First-principles data

1. CdNbAu2 [#123]: WC average DOS within approximately ±0.2 eV of the Fermi level 0.625 states/eV per atom, ⟨vF⟩ 5.941 10⁵ m/s
2. Zr2NbIr2 [#71], fixed Zr2NbCo2 cell: optPBE-vdW average DOS within approximately ±0.2 eV of the Fermi level 0.773 states/eV per atom
3. Ni3AuSn2 [P-3m1]: HSE06 hybrid DFT average DOS within approximately ±0.2 eV of the Fermi level 0.278 states/eV per atom
4. MoGeO2 [#12], (010) biaxial strain, ε = -2%: DFT (PBEsol) average DOS within approximately ±0.2 eV of the Fermi level 0.339 states/eV per atom, ⟨vF⟩ 6.190 10⁵ m/s, direction-averaged in-plane stress σip (positive for tension) -7.060 GPa
5. ordered Ge0.75Sn0.25 [#156]: r2SCAN meta-GGA average DOS within approximately ±0.2 eV of the Fermi level 0.145 states/eV per atom
6. YPd [#63], fixed YNi cell: rev-vdW-DF2 (remark: doubtful: it relaxed to a cell whose proportions differ from the given one's by over 8%) average DOS within approximately ±0.2 eV of the Fermi level 0.659 states/eV per atom, ⟨vF⟩ 4.692 10⁵ m/s
7. CdCuZn2 [#123], fixed AgCuZn2 cell: HSE03 average DOS within approximately ±0.2 eV of the Fermi level 0.143 states/eV per atom
8. Ta5Fe [#123], (100) biaxial strain, ε = -1.2%: DFT (PBEsol) average DOS within approximately ±0.2 eV of the Fermi level 0.835 states/eV per atom, spin polarization ratio near the Fermi energy 5.03 %, highest spin moment of any atom 0.798 μ_B, strain-induced change in total energy 3.891 meV atom⁻¹, direction-averaged in-plane stress σip (positive for tension) -3.046 GPa
9. AgZrZn2 [#38]: r2SCAN meta-GGA average DOS within approximately ±0.2 eV of the Fermi level 0.477 states/eV per atom, ⟨vF⟩ 5.160 10⁵ m/s, intraband plasma frequency ωp (isotropic average) 4.599 eV, product of resistivity and electron mean free path, averaged over directions 13.19 10⁻¹⁶ Ω m²
10. MnPtCu2 [#139]: MGGAC average DOS within approximately ±0.2 eV of the Fermi level 0.331 states/eV per atom, ⟨vF⟩ 7.359 10⁵ m/s, spin polarization ratio near the Fermi energy -24.81 %, highest spin moment of any atom 4.080 μ_B
11. AgCuIn4 [#123]: DFT (PBEsol) average DOS within approximately ±0.2 eV of the Fermi level 0.352 states/eV per atom, isotropic shear modulus μ (Hill approximation) 24.89 GPa, Young's modulus (Voigt–Reuss–Hill average) 66.09 GPa, elastic tensor component C11 98.87 GPa, elastic tensor component C12 43.07 GPa, elastic tensor component C13 49.96 GPa
12. ordered Hf0.5Zr0.5In0.5Al0.5 [#99]: r2SCAN meta-GGA average DOS within approximately ±0.2 eV of the Fermi level 0.665 states/eV per atom, ⟨vF⟩ 4.222 10⁵ m/s, intraband plasma frequency ωp (isotropic average) 4.679 eV, in-plane Drude plasma frequency 5.386 eV, ωp ∥ c 2.771 eV, product of resistivity and electron mean free path, averaged over directions 12.07 10⁻¹⁶ Ω m²
13. PtRh3 [Pm-3m]: HSE06 hybrid DFT average DOS within approximately ±0.2 eV of the Fermi level 0.994 states/eV per atom, ⟨vF⟩ 5.555 10⁵ m/s
14. Rh2PtInB [#123], fixed Rh2NiInB cell: HSE06 hybrid DFT (remark: doubtful: the average over energy may be far from the value at the Fermi level itself, and can even change the other way) average DOS within approximately ±0.2 eV of the Fermi level 0.118 states/eV per atom
15. La3CoSn [#221], +1.6% biaxial (111) strain at constant perpendicular cell length: HSE06 hybrid DFT average DOS within approximately ±0.2 eV of the Fermi level 0.597 states/eV per atom, strain-induced change in total energy 5.692 meV atom⁻¹, direction-averaged in-plane stress σip (positive for tension) 1.897 GPa
16. Nb2Pd [#129]: WC average DOS within approximately ±0.2 eV of the Fermi level 0.831 states/eV per atom
17. YZn2Ge [#123], (001) biaxial strain, ε = +2.4%: SCAN+rVV10 average DOS within approximately ±0.2 eV of the Fermi level 0.273 states/eV per atom, ⟨vF⟩ 9.554 10⁵ m/s, strain-induced change in total energy 11.08 meV atom⁻¹, direction-averaged in-plane stress σip (positive for tension) 4.194 GPa
18. Ir5Al4Ge [#123]: WC (remark: doubtful) average DOS within approximately ±0.2 eV of the Fermi level 0.336 states/eV per atom
19. K2SnTaO6 [#225]: HSE06 hybrid DFT average DOS within approximately ±0.2 eV of the Fermi level 0.428 states/eV per atom, isotropic shear modulus μ (Hill approximation) 97.33 GPa, Young's modulus (Voigt–Reuss–Hill average) 245.5 GPa, elastic tensor component C11 345.0 GPa, elastic tensor component C12 84.27 GPa, elastic tensor component C44 79.93 GPa
20. TiNbGe [#25]: r2SCAN meta-GGA average DOS within approximately ±0.2 eV of the Fermi level 0.517 states/eV per atom, product of resistivity and electron mean free path, averaged over directions 17.87 10⁻¹⁶ Ω m²
21. La2Ag2O5 [C2/m], at 2 GPa: r2SCAN+D3(BJ)+SOC average DOS within approximately ±0.2 eV of the Fermi level 0.263 states/eV per atom
22. In3SbSe2 [#139]: r2SCAN meta-GGA average DOS within approximately ±0.2 eV of the Fermi level 0.298 states/eV per atom, isotropic shear modulus μ (Hill approximation) 25.13 GPa, Young's modulus (Voigt–Reuss–Hill average) 65.52 GPa, elastic tensor component C11 84.92 GPa, elastic tensor component C12 46.23 GPa, elastic tensor component C13 28.53 GPa
23. Ta2WGeSi5 [#5]: HSE06 hybrid DFT average DOS within approximately ±0.2 eV of the Fermi level 0.161 states/eV per atom
24. YTi2N3 [#164]: r2SCAN meta-GGA average DOS within approximately ±0.2 eV of the Fermi level 0.338 states/eV per atom, intraband plasma frequency ωp (isotropic average) 4.962 eV, in-plane Drude plasma frequency 5.248 eV, ωp ∥ c 4.335 eV, product of resistivity and electron mean free path, averaged over directions 12.13 10⁻¹⁶ Ω m², resistivity–mean free path product in the basal plane 10.51 10⁻¹⁶ Ω m²
25. TaV5Rh2 [#115]: OFR2 average DOS within approximately ±0.2 eV of the Fermi level 0.755 states/eV per atom
26. W4NbC5 [#38]: HSE06 hybrid DFT average DOS within approximately ±0.2 eV of the Fermi level 0.275 states/eV per atom
27. epsilon-TaN [#189], at 2 gigapascals: vdW-DF3-opt2 average DOS within approximately ±0.2 eV of the Fermi level 0.098 states/eV per atom
28. HfWSe2Te2 [#187]: SOGGA average DOS within approximately ±0.2 eV of the Fermi level 0.387 states/eV per atom
29. VNbW2C2 [#6]: r2SCAN+rVV10 average DOS within approximately ±0.2 eV of the Fermi level 0.425 states/eV per atom
30. HgInBiSe [#160]: HSE06 hybrid DFT average DOS within approximately ±0.2 eV of the Fermi level 0.043 states/eV per atom
31. Sc5SbBi4 [#71]: r2SCAN meta-GGA average DOS within approximately ±0.2 eV of the Fermi level 0.157 states/eV per atom
32. ordered TaGe0.25Sn0.75 [#215]: mBEEF (remark: doubtful) average DOS within approximately ±0.2 eV of the Fermi level 0.942 states/eV per atom